With r²SCAN, we obtain for F bound to the W vacancy in tungsten semicarbide (W2C) (P-31m, No. 162) (remark: not checked against measurements) a log10 of the vacancies per host atom needed to trap half of the F (100 °C) of -26.3, a log10 of the vacancies per host atom needed to trap half of the F (400 °C) of -14.6 and a log10 of the vacancies per host atom needed to trap half of the F (800 °C) of -9.2. With PBEsol on rescaled r2SCAN geometries, we obtain for vacancy-trapped fluorine in niobium metal (Nb) (Im-3m, No. 229) (remark: not checked against measurements) a log10 of the vacancies per host atom needed to trap half of the F (100 °C) of -25.3, a log10 of the vacancies per host atom needed to trap half of the F (400 °C) of -14.2 and a log10 of the vacancies per host atom needed to trap half of the F (800 °C) of -9.1.